Simulation summary

Calculations on the reaction APTES → C9H22NO3Si* + H* (by N-H scission; APTES = (3-aminopropyl)triethoxysilane) on amorphous HfO₂ film surface with an areal OH density of 6.7/nm² (surface cell area 1.19 nm²) with r2SCAN+rVV10 (remark: not checked against measurements; one patch of a glass that a learned potential made) yield a ΔE_r for forming the adsorbed products from the non-interacting reactants, with the surface annealed of -1.12 eV. Calculations on AlCl2 adsorbed on Al-terminated γ-TiAl(110) with optB88-vdW//rev-vdW-DF2 (remark: the same calculation in rev-vdW-DF2 missed its lab check) yield a formation energy (reference species: Al(s), HCl(g), H₂(g)) of -3.69 eV.